Calculated properties

* anatase TiO2 with 1 Sr for Ti and 1 O vacancy in 8 formula units, lowest arrangement found, stress-free: LDA (remark: the same calculation in r2SCAN+rVV10 missed its lab check; the anatase cell is probably only metastable; the anatase cell is partly reconstructed; these methods wrongly put other TiO2 phases below rutile) energy relative to the rutile phase -92.7 meV per formula unit
* anatase-phase TiO2 in which 1 Al and 1 V replace Ti atoms in a cell of 16 formula units, lowest-energy configuration found, zero stress: r²SCAN+rVV10 (remark: this method missed its lab check; these methods wrongly put other TiO2 phases below rutile) energy relative to the rutile phase 19.0 meV per formula unit
* brookite TiO2 with 2 Ca for Ti and 2 O vacancies in 8 formula units, lowest arrangement found, stress-free: HSE06 on r²SCAN+rVV10 geometries (remark: the same calculation in r2SCAN+rVV10 missed its lab check; the rutile cell is probably only metastable; the rutile cell is partly reconstructed; the brookite cell is probably only metastable; the brookite cell is partly reconstructed; these methods wrongly put other TiO2 phases below rutile; the brookite cell's phonons weren't tested) energy relative to the rutile phase -138.4 meV per formula unit
* anatase TiO2 with 1 Ta for Ti and 1 N for O in 16 formula units, lowest arrangement found, stress-free: PBEsol (remark: the same calculation in r2SCAN+rVV10 missed its lab check; these methods wrongly put other TiO2 phases below rutile) energy relative to the rutile phase -65.1 meV per formula unit
* brookite TiO2:Ge (1 Ge_Ti in 16 f.u.), at zero stress: PBEsol (remark: the same calculation in r2SCAN+rVV10 missed its lab check; these methods wrongly put other TiO2 phases below rutile; the brookite cell's phonons weren't tested) energy relative to the rutile phase -30.5 meV per formula unit
* α-PbO2-type TiO2 with 4 Sn for Ti in 8 formula units, one quasi-random cell, stress-free: PBEsol (remark: the same calculation in r2SCAN+rVV10 missed its lab check; these methods wrongly put other TiO2 phases below rutile; the α-PbO2-type cell's phonons weren't tested) energy relative to the rutile phase -14.3 meV per formula unit
* (Zn, H) co-doped anatase TiO2 (1 Zn_Ti + 2 H_i in 8 f.u.), lowest-energy configuration found, zero stress: HSE06 on r²SCAN+rVV10 geometries (remark: the same calculation in r2SCAN+rVV10 missed its lab check; these methods wrongly put other TiO2 phases below rutile) energy relative to the rutile phase -32.8 meV per formula unit
* brookite TiO2 with 2 Al for Ti and 1 O vacancy in 16 formula units, lowest arrangement found, stress-free: LDA (remark: the same calculation in r2SCAN+rVV10 missed its lab check; these methods wrongly put other TiO2 phases below rutile; the brookite cell's phonons weren't tested) energy relative to the rutile phase -7.1 meV per formula unit